DFT results

Compound	Space group	Functional	Volume [Å³/atom]
La2YLuO6	Pm	PBE	15